First-principles data

r2SCAN predicts that Sc4Rh2AuIn [R-3m] has a width of the energy range where the principal components of Re ε differ in sign of 0.00 eV and a mean ε2 over 800–2500 nm (interband only, no Drude term) of 22.